DFT results

r2SCAN+rVV10 predicts that In<sub>2</sub>YCaTe<sub>4</sub> (P2/m) has a tellurium 5p occupation number per atom of 4.7 and a tellurium 5p band centre (filled states only, Fermi level at zero) of -2.55 eV.
r²SCAN gives GaFeV<sub>4</sub>C<sub>2</sub> (P-6m2) a gallium 4p occupation number per atom of 2.3, a gallium 4p band centre (filled states only, Fermi level at zero) of -3.54 eV, a carbon 2p occupation number per atom of 3.3 and a carbon 2p band centre (filled states only, Fermi level at zero) of -4.58 eV.
r²SCAN predicts that AlMo<sub>5</sub> (C2/m) has a molybdenum 4d occupation number per atom of 5.2, a molybdenum 4d band centre (filled states only, Fermi level at zero) of -2.53 eV, an aluminum 3p occupation number per atom of 2.2 and an aluminum 3p band centre (filled states only, Fermi level at zero) of -3.08 eV.
r²SCAN gives La3Fe2Si2N3 (I4/mmm) a lanthanum 5d occupation number per atom of 1.6, a lanthanum 5d band centre (filled states only, Fermi level at zero) of -2.84 eV, a lanthanum 4f occupation number per atom of 0.2, a lanthanum 4f band centre (filled states only, Fermi level at zero) of -2.28 eV, an iron 3d occupation number per atom of 6.8 and an iron 3d band centre (filled states only, Fermi level at zero) of -2.51 eV.